rev-vdW-DF2 predicts that Co(CO)4(ads) on (Al,Co)-terminated CoAl(110) with H preadsorbed at 4.4 nm⁻² (in-plane cell area 0.91 nm²) (remark: it may split as it lands) has a shortest bond from adsorbate Co to surface Co of 2.48 Å, a shortest bond from adsorbate Co to surface Al of 2.63 Å, a shortest bond from adsorbate C to surface Co of 1.82 Å, a longest Co-C bond length within the adsorbate of 2.01 Å and a longest C-O bond length within the adsorbate of 1.18 Å.